Computed values

compound & space group & system & theory & E$_g$ from paramagnetic frontier-band DMFT [eV] & long-lived local moment along one axis from paramagnetic DMFT on the frontier bands [μ_B] & lab value \\
\hline
SrCaV$_2$O$_6$ & Pmc2$_1$ & u: 5.0, j: 0.47, bands: r2scan, kelvin: 600 & r²SCAN+DMFT on the frontier bands at 600 K with U = 5 eV and J = 0.47 eV, paramagnetic & 0.0 & 0.6 & - \\
bilayer Ruddlesden-Popper Sr$_3$Mo$_2$O$_7$ & - & - & r²SCAN+DMFT on the frontier bands at 600 K, paramagnetic & 0.0 & 0.9 & - \\
VO$_2$ & Pbcn & u: 3.1, j: 0.47, bands: r2scan, kelvin: 600 & r²SCAN+DMFT on the frontier bands at 600 K with U = 3.1 eV and J = 0.47 eV, paramagnetic & 0.0 & 0.7 & VO2 (phase not stated): optical gap = 0.6 eV (threshold of d-d transitions, semiconducting phase, optical absorption) \\